r2SCAN meta-GGA run on W3MoS6Se2 [P-6m2], neutral W vacancy (next to 6 S), 36-atom cell, from the pure elements (remark: doubtful: it includes the strain energy of another functional's geometry) finished: energy of formation = 5.85 eV